First-principles data

Calculations on a Mo atom (bonded to 1 H at 1.78 Å and 10 Mo at 2.69 to 3.15 Å; bonded to the added H; in the electrode's outer plane) at H on O's site (1.8 Å into the monoclinic HfO2(010) from the electrode's outer plane) in a stack of monoclinic HfO2(010) between Mo(110) electrodes with PBEsol ΔSCF on r2SCAN geometries (remark: atoms' shifts narrowly missed their lab check; one small model of the interface; atoms move off their sites) yield a core-level Mo 3d binding-energy shift (relative to the same atom without the defect) of 0.12 eV, an initial-state part of the Mo 3d shift (relative to the same atom without the defect) of 0.10 eV and a final-state (screening) part of the Mo 3d shift (relative to the same atom without the defect) of 0.02 eV. With HSE06, we obtain for Be at an interstitial site in hexagonal germanium oxide (in the lowest form on its migration path) (remark: not checked against measurements) a lowest principal value of the elastic dipole (positive if it expands the crystal) (charge +2, Fermi level at the valence band top) of -3.8 eV, a middle principal value of the elastic dipole (positive if it expands the crystal) (charge +2, Fermi level at the valence band top) of 0.2 eV and a highest principal value of the elastic dipole (positive if it expands the crystal) (charge +2, Fermi level at the valence band top) of 1.3 eV. Calculations on a pair made of a Ga atom occupying an Al lattice site and H at an interstitial site in sapphire (aluminium oxide) (net spin 0 μB at charge +1 and 1 μB at charge 0, in a metastable form at charge 0) with HISS (remark: one charge is never the lowest (negative U); from an extrapolated curve; such values missed their lab check) yield a relaxation energy (charge 0, from the geometry of charge +1) of 2.00 eV and a Huang Rhys factor (charge 0, from the geometry of charge +1) of 35. With rev-vdW-DF2//r2SCAN+rVV10, we obtain for SiMe3Cl adsorbed on bare monoclinic ZrO2(001) (coverage 0.93 per nm², reacted: split into SiC3H9 (on O) and Cl (on Zr), 1 Si-Cl bond opened) (remark: not checked against measurements; the surface is metastable, as it has a lower form; other products may be lower) a reactive adsorption energy from the gas (negative if exothermic) of -2.56 eV.